DFT results

| formula | space group | method | largest site-resolved magnetic moment [μ_B] | μ0M [T] | energy by which FM order is favored over the best competing order [meV per magnetic atom] |
|---|---|---|---|---|---|
| monoclinic Mg2O9V4 | Cc | r2SCAN+U | 1.42 | 0.47 | 17 |
| orthorhombic Bi2Fe2In2O9 | Pbam | r2SCAN+U | 4.00 | 0.00 | -17 |
| Sr2GdMoO6 | P21/c | r2SCAN+U | 6.83 | 0.00 | -5 |
| monoclinic O5Ti2V | C2/c | r2SCAN+U | 2.02 | 0.00 | -4 |